optB88-vdW//r²SCAN+rVV10 run on bare TiC(100), reaction HfCp(NMe2)3 → Hf(NMe2)3* + C5H5* (HfCp(NMe2)3 = (cyclopentadienyl)tris(dimethylamido)hafnium), 1.21 nm² cell (remark: not checked against measurements) finished: reaction energy with the products still adsorbed and the surface annealed, referenced to the separated reactants = -1.07 eV
ωB97M-V//r²SCAN+rVV10 run on (101)-oriented α-cristobalite SiO2 capped with 4.9 OCH3 per nm² of surface, reaction OMe* + RuO4 → RuO4(OMe)* (bound by one of its O in the place of that OMe), surface cell area 1.63 nm² (remark: not checked against measurements; its electronic state is in doubt) finished: ΔE, separated reactants → adsorbed products = 0.89 eV
rev-vdW-DF2//r²SCAN+rVV10 run on amorphous WO3 with 4.1 OH per nm² (a model of tungsten's native oxide), carrying the product of O-H* + Ru(acac)3 → O-Ru(acac)2* + Hacac, reaction Ru(acac)2* + H2 → RuH(acac)* + Hacac, 1.46 nm² cell (remark: not checked against measurements; one patch of a glass that a learned potential made; the precursor's own reaction is doubtful) finished: ΔE, separated reactants → adsorbed products = 0.78 eV, ΔE_r for non-interacting reactants going to non-interacting products = 1.29 eV, ΔE_des (gaseous product) = 0.52 eV
rev-vdW-DF2//r²SCAN+rVV10 run on amorphous Al2O3 surface with an OH density of 7.2 nm⁻², reaction SiH2Cl2 → SiH2Cl* + Cl* (with one of the surface's OH pulled off it and onto the Si, so that the unit has no bond to the surface), surface cell area 1.11 nm² (remark: not checked against measurements; a product has no bond to the surface, and might desorb; one patch of a glass that a learned potential made; other bonds change too; the slab has a lower form) finished: ΔE, separated reactants → adsorbed products = -0.71 eV
optB88-vdW//r²SCAN+rVV10 run on clean Co(0001) surface, reaction Hf(MeCp)2Me2 → C14H19Hf* + H* (by C-H scission; Hf(MeCp)2Me2 = dimethylbis(methylcyclopentadienyl)hafnium), surface cell area 1.47 nm² (remark: not checked against measurements) finished: reaction energy with the products still adsorbed and the surface annealed, referenced to the separated reactants = -1.30 eV
HSE06-D3(BJ)//r²SCAN+rVV10 run on β-Si3N4(0001) with 6.0 Si-H/nm² and 6.0 NH/nm², reaction Si-H* + HfCp(NMe2)3 → Si-NMe2* + HfH(C5H5)(NMe2)2 (HfCp(NMe2)3 = (cyclopentadienyl)tris(dimethylamido)hafnium), surface cell area 1.50 nm² (remark: not checked against measurements) finished: ΔE, separated reactants → adsorbed products = -0.89 eV, ΔE_r for non-interacting reactants going to non-interacting products = 0.12 eV, ΔE_des (gaseous product) = 1.01 eV
HSE06-D3(BJ)//r²SCAN+rVV10 run on 2×1-reconstructed Si(100) with both atoms of each dimer terminated by one Cl apiece, reaction Cl* + Si3H8 → H* + SiH(SiH3)2Cl, surface cell area 1.18 nm² (remark: not checked against measurements) finished: ΔE, separated reactants → adsorbed products = -0.48 eV, ΔE_r for non-interacting reactants going to non-interacting products = 0.06 eV, ΔE_des (gaseous product) = 0.54 eV
RPBE//r²SCAN+rVV10 run on clean Cu(111) surface, reaction C2H5S* → C2H5* + S* at a full inhibitor layer of diethyl disulfide (bound by Et2S2 → 2 C2H5S*; 2.7 per nm²), surface cell area 1.48 nm² (remark: r2SCAN+rVV10 missed its lab check on layers' densities and losses; the products may lie far above their lowest places) finished: reaction energy to the adsorbed products = 0.69 eV